Simulation summary

amorphous SiO2 with 1.4 free OH per nm², ligand transfer O* + CF4 → O-CF3* + F*, which hands F to a top Si atom (originally bonded to 4 O), cell area 1.45 nm² by r²SCAN+rVV10 (remark: not checked against measurements; one patch of a glass that a learned potential made; the site is in a strained three-membered ring; the surface is metastable, as it has a lower form) -> E_ads of the reactant prior to reaction (more negative = stronger binding) -0.33 eV, reaction energy with the separated reactants as the zero of energy -1.05 eV, minimum ΔE_rxn over the sites sampled (separated reactants → product) -2.08 eV